{"compound": "Pt3NiFe2", "space_group": "No. 65", "method": "r2SCAN + SOC", "orbital contribution to the Fe magnetic moment with spins oriented along the c axis [Bohr magnetons]": 0.073, "orbital contribution to the Ni magnetic moment with spins oriented along the c axis [Bohr magnetons]": 0.045, "Fe orbital moment for magnetization along the a axis [Bohr magnetons]": 0.084, "Ni orbital moment for magnetization along the a axis [Bohr magnetons]": 0.034}
{"compound": "Bi3Ir2Mg8", "space_group": "No. 65", "system": "Ir-193 Mossbauer data", "method": "DFT (r2SCAN)", "quadrupolar splitting for Ir [mm/s]": 1.24, "zz component of the Ir electric-field-gradient tensor in its principal axis system [×10²¹ V/m²]": 8.05, "Ir quadrupolar asymmetry parameter ηQ": 0.06}
{"compound": "Zr2WO12P2", "space_group": "No. 60", "system": "missing tungsten atom", "method": "r2SCAN with HSE06 band edges", "number of unpaired electrons in the -6 charge state": 0.00}
{"compound": "Bi(0001) on top of B-terminated aluminium diboride-structured HfB2(0001)", "method": "r2SCAN+rVV10", "min(W_sep, 2γ_metal) [J/m^2]": 0.46}
{"compound": "IrLi2O3", "space_group": "No. 15", "method": "DFT (r2SCAN)", "average volume per atom [Å³/atom]": 8.8}
{"compound": "Ti2Pd2AlSb", "space_group": "I-42d", "system": "N on Sb's site", "method": "DD-RSH-CAM", "Ec − ε(0/−1) [eV]": 0.21}
{"compound": "half-Heusler SnPtTi", "method": "HSE06 + SOC", "σ/τ (undoped, 600 K) [×10¹⁸ per Ω m s]": 7.7e-05, "σ/τ (undoped, 900 K) [×10¹⁸ per Ω m s]": 0.0078}
{"compound": "Cmcm SnSe(111)/R-3c InBO3(10-14) heterojunction", "method": "r2SCAN+rVV10 with HSE06 band edges", "valence band offset of SnSe with respect to InBO3 [eV]": 3.08, "conduction band offset of SnSe with respect to InBO3 [eV]": -1.19}
{"compound": "CaSb4Te7", "space_group": "No. 164", "method": "HSE06 + SOC", "intrinsic thermopower at 300 K [μV K⁻¹]": -17, "intrinsic thermopower at 600 K [μV K⁻¹]": -21, "intrinsic thermopower at 900 K [μV K⁻¹]": -3}
{"compound": "IrRhSc2", "space_group": "No. 123", "method": "DFT (r2SCAN)", "zz component of the Ir electric-field-gradient tensor in its principal axis system [×10²¹ V/m²]": -1.17, "Ir quadrupolar asymmetry parameter ηQ": 0.00, "unsigned quadrupole coupling constant (QCC) of Ir [MHz]": 23.1, "highest Ir NQR frequency [MHz]": 11.6}
{"compound": "C12H12FNO3", "space_group": "No. 2", "method": "r2SCAN+rVV10 shifted to the HSE06 gap", "constringence": 9.9}
{"compound": "GaIr3Sc2", "space_group": "No. 194", "method": "DFT (r2SCAN)", "zz component of the Ir electric-field-gradient tensor in its principal axis system [×10²¹ V/m²]": -28.8, "Ir quadrupolar asymmetry parameter ηQ": 0.77}
{"compound": "Ca5SbP2", "space_group": "No. 140", "method": "r2SCAN+rVV10", "electron DOS effective mass [mₑ]": 0.69, "CB effective density of states at 300 K [cm^-3]": 1.4e+19, "mh* [mₑ]": 1.3, "density of states effective mass of holes [mₑ]": 1.7, "Nv at 300 K [cm^-3]": 5.6e+19}
{"compound": "RePO5", "space_group": "No. 15", "method": "r2SCAN shifted to the HSE06 gap", "linear absorption coefficient (direct transitions, 589 nm) [per μm]": 23}
{"compound": "Nb-1212 (NbCu2GdSr2O8)", "space_group": "No. 140", "method": "DFT (r2SCAN)", "AFM–PM transition temperature TN [K]": 254}
{"compound": "Ir2CoFe", "space_group": "No. 123", "system": "Ir-193 Mossbauer data", "method": "DFT (r2SCAN)", "quadrupolar splitting for Ir [mm/s]": 1.68, "zz component of the Ir electric-field-gradient tensor in its principal axis system [×10²¹ V/m²]": 10.7, "Ir quadrupolar asymmetry parameter ηQ": 0.30}
{"compound": "Ag2SrGeSe2S2", "space_group": "No. 5", "method": "DFT (r2SCAN)", "square root of the per-axis mean-square displacement (MSD) of Ag at 298 K [Å]": 0.169, "square root of the per-axis mean-square displacement (MSD) of Sr at 298 K [Å]": 0.143, "square root of the per-axis mean-square displacement (MSD) of Ge at 298 K [Å]": 0.104, "square root of the per-axis mean-square displacement (MSD) of Se at 298 K [Å]": 0.119, "square root of the per-axis mean-square displacement (MSD) of S at 298 K [Å]": 0.124}
{"compound": "layered LiCrO2", "space_group": "R-3m", "measured": "Curie-Weiss temperature -600 K (ordered NaCl type)", "method": "DFT (r2SCAN)", "Curie–Weiss θ [K]": -354}
{"compound": "Cu3Ba2NaS5", "space_group": "No. 12", "system": "structure from r2SCAN relaxation", "method": "G0W0 from PBE", "theoretical smallest valence-to-conduction band separation at the same k-point [eV]": 2.51}
{"compound": "Al6AuGd2Si4", "space_group": "No. 166", "method": "DFT (r2SCAN)", "unsigned quadrupole coupling constant (QCC) of Au [MHz]": 103, "highest Au NQR frequency [MHz]": 51.3}
{"compound": "ZnPt8Fe2", "space_group": "No. 12", "method": "r2SCAN + SOC", "MAE/V [MJ/m³]": 1.79, "MCA energy [meV per magnetic atom]": 0.90, "anisotropy field [T]": 7.1, "dimensionless magnetic hardness (κ)": 2.36, "theoretical (BH)_max [kJ/m³]": 80}
{"compound": "Ba5Ge2Sb", "space_group": "No. 140", "method": "DFT (r2SCAN)", "first-neighbor distance r(Ge–Ge) [Å]": 2.72, "minimum Ba–Ge interatomic distance [Å]": 3.42, "minimum Ba–Sb interatomic distance [Å]": 3.72}
{"compound": "ZnMgY3", "space_group": "No. 63", "method": "DFT (r2SCAN)", "interstitial electron count per f.u.": 0.16}
{"compound": "HfBaSi3O9", "space_group": "No. 188", "system": "antisite silicon on the hafnium sublattice, growth conditions most conducive to defect formation", "method": "r2SCAN with HSE06 band edges", "defect formation energy ΔHD,q (q = +1, EF = EV) [eV]": -0.09, "defect formation energy ΔHD,q (q = 0, EF = EV) [eV]": 1.05, "defect formation energy ΔHD,q (q = -2, EF = EV) [eV]": 14.74}